Simulation summary

We ran r2SCAN on Rh2IrCu (P4/mmm) and found that its interband ε2 (3 eV) is 15 and its interband ε2 (5 eV) is 5.4. We ran r2SCAN on Nb2MoGa2 (P4/mbm) and found that its interband ε2 (0.5 eV) is 93, its interband ε2 (0.75 eV) is 53, its interband ε2 (1 eV) is 39, its interband ε2 (1.25 eV) is 31, its interband ε2 (1.5 eV) is 23 and its interband ε2 (2 eV) is 25. We ran r²SCAN+rVV10 on Ta2NiTe6 (C2/m) and found that its interband ε2 (0.5 eV) is 8.9, its interband ε2 (0.75 eV) is 9.3, its interband ε2 (1 eV) is 17, its interband ε2 (1.25 eV) is 12, its interband ε2 (1.5 eV) is 14 and its interband ε2 (2 eV) is 13. When CaAu6Al4 (P-6m2) is calculated with r2SCAN, the interband ε2 (0.5 eV) is 91, the interband ε2 (0.75 eV) is 77, the interband ε2 (1 eV) is 55, the interband ε2 (1.25 eV) is 33, the interband ε2 (1.5 eV) is 25 and the interband ε2 (2 eV) is 18. We ran r2SCAN on Y3Rh2Sn7 (Cmmm) and found that its interband ε2 (0.5 eV) is 56, its interband ε2 (0.75 eV) is 31, its interband ε2 (1 eV) is 26, its interband ε2 (1.25 eV) is 27, its interband ε2 (1.5 eV) is 27 and its interband ε2 (2 eV) is 23. We ran r2SCAN on Mg3Cu8Ga (R3m) and found that its interband ε2 (0.5 eV) is 154, its interband ε2 (0.75 eV) is 47, its interband ε2 (1 eV) is 17, its interband ε2 (1.25 eV) is 9.5, its interband ε2 (1.5 eV) is 7.7 and its interband ε2 (2 eV) is 15. We ran r2SCAN on TiNb2Mn (I4/mmm) and found that its interband ε2 (3 eV) is 24 and its interband ε2 (5 eV) is 13. When Y4Rh2Pd (I-42d) is calculated with r2SCAN, the interband ε2 (3 eV) is 14 and the interband ε2 (5 eV) is 5.7. We ran r2SCAN on MgRhPt2 (P4/mmm) and found that its interband ε2 (0.5 eV) is 65, its interband ε2 (0.75 eV) is 54, its interband ε2 (1 eV) is 57, its interband ε2 (1.25 eV) is 52, its interband ε2 (1.5 eV) is 41 and its interband ε2 (2 eV) is 19. We ran r2SCAN on Ba3Al2Si3 (Cmcm) and found that its interband ε2 (0.5 eV) is 17, its interband ε2 (0.75 eV) is 9.8, its interband ε2 (1 eV) is 13, its interband ε2 (1.25 eV) is 16, its interband ε2 (1.5 eV) is 15 and its interband ε2 (2 eV) is 18. When YSc2MgGa4 (R-3m) is calculated with r2SCAN, the interband ε2 (0.5 eV) is 60, the interband ε2 (0.75 eV) is 42, the interband ε2 (1 eV) is 32, the interband ε2 (1.25 eV) is 33, the interband ε2 (1.5 eV) is 25 and the interband ε2 (2 eV) is 24. We ran r2SCAN on Ca3Zn3Al (Cmcm) and found that its interband ε2 (3 eV) is 6.1 and its interband ε2 (5 eV) is 4.6. When Y2Zn4Al3 (Cmce) is calculated with r2SCAN, the interband ε2 (0.5 eV) is 106, the interband ε2 (0.75 eV) is 56, the interband ε2 (1 eV) is 43, the interband ε2 (1.25 eV) is 35, the interband ε2 (1.5 eV) is 28 and the interband ε2 (2 eV) is 22. We ran r2SCAN on Mg4Ir (I4/m) and found that its interband ε2 (3 eV) is 17 and its interband ε2 (5 eV) is 4.9. We ran r2SCAN on Y3Rh2Pd (P4/mmm) and found that its interband ε2 (3 eV) is 8.5 and its interband ε2 (5 eV) is 8.7. We ran r2SCAN on Sr3Ag4In4 (Immm) and found that its interband ε2 (0.5 eV) is 96, its interband ε2 (0.75 eV) is 45, its interband ε2 (1 eV) is 28, its interband ε2 (1.25 eV) is 21, its interband ε2 (1.5 eV) is 18 and its interband ε2 (2 eV) is 6.6.